First-principles data

PBEsol gives Sr2ScTaO6 (P4/mmm) (+0.5% [001] uniaxial strain) a strain-induced change in total energy of 0.225 meV atom⁻¹ and a uniaxial stress σ (positive in tension) of 1.393 GPa. BEEF-vdW predicts that hexagonal GST ([1-100], [0001] shear strain component = +1.5%) has a strain-induced change in total energy of 0.232 meV atom⁻¹ and a shearing stress (τ) of 0.185 GPa. PET-OMat-S (machine-learned potential) predicts that Ni3Cu3Ga2 (Pmmm) ((010) in-plane biaxial strain of -1.5%) has a strain-induced change in total energy of 3.804 meV atom⁻¹ and a direction-averaged in-plane stress σip (positive for tension) of -3.614 GPa. SevenNet-0+D3(BJ) (machine-learned potential) gives Li5HCl4 (I4/mmm) (+1% [110] uniaxial strain) a strain-induced change in total energy of 0.279 meV atom⁻¹ and a uniaxial stress σ (positive in tension) of 0.596 GPa. r2SCAN predicts that AcCd2BiO6 (R3) ((0001) in-plane biaxial strain of -2.4%) has a strain-induced change in total energy of 12.29 meV atom⁻¹ and a direction-averaged in-plane stress σip (positive for tension) of -5.238 GPa. GFN1-xTB (tight binding) predicts that Pb3CdTe4 (R-3m) (+1.2% biaxial strain in the (0001) plane) has a strain-induced change in total energy of 1.578 meV atom⁻¹ and a direction-averaged in-plane stress σip (positive for tension) of 0.723 GPa. PBEsol predicts that tantalum pentoxide (Cmmm) ([001], [100] shear strain component = +3.6%) has a strain-induced change in total energy of 3.497 meV atom⁻¹ and a shearing stress (τ) of 2.272 GPa. r2SCAN+D3(BJ) gives C2H12F6N6Ti (C2/m) (+2.4% biaxial (001) strain at constant perpendicular cell length) a strain-induced change in total energy of 2.778 meV atom⁻¹ and a direction-averaged in-plane stress σip (positive for tension) of 1.811 GPa. SevenNet-0 (machine-learned potential) predicts that CoNi7B4 (Amm2) (+2% uniaxial strain along [001]) has a strain-induced change in total energy of 2.735 meV atom⁻¹ and a uniaxial stress σ (positive in tension) of 4.936 GPa. LDA gives 2H delafossite silver aluminate ((11-20) in-plane biaxial strain of +1.2%) a strain-induced change in total energy of 4.305 meV atom⁻¹ and a direction-averaged in-plane stress σip (positive for tension) of 5.264 GPa. rVV10 gives Sn4Ta4TeSe3 (I4mm) ((001) in-plane biaxial strain of -2%) (remark: doubtful) a strain-induced change in total energy of 9.446 meV atom⁻¹. PET-OMat-S (machine-learned potential) gives CrB-type manganese monoboride ((010) in-plane biaxial strain of -0.8%) a strain-induced change in total energy of 1.733 meV atom⁻¹ and a direction-averaged in-plane stress σip (positive for tension) of -4.061 GPa. LDA gives Pt3SSe5 (P31m) (+1.5% [11-20] uniaxial strain) (remark: doubtful: it relaxed to a cell whose proportions differ from the given one's by over 8%) a strain-induced change in total energy of 1.930 meV atom⁻¹ and a uniaxial stress σ (positive in tension) of 2.286 GPa. PET-OMat-S (machine-learned potential) gives FeCoPd4Ni10 (C2/m) (+0.5% [010] uniaxial strain) a strain-induced change in total energy of 0.176 meV atom⁻¹ and a uniaxial stress σ (positive in tension) of 0.930 GPa. EAM (force field) predicts that Co3Pt4Cu5 (P3m1) (+1.5% [11-20] uniaxial strain) has a strain-induced change in total energy of 1.036 meV atom⁻¹ and a uniaxial stress σ (positive in tension) of 1.693 GPa. rVV10 gives C2H6Hg (P2_1/c) ([001], [010] shear strain component = +1.12%) a strain-induced change in total energy of 0.031 meV atom⁻¹ and a shearing stress (τ) of 0.080 GPa.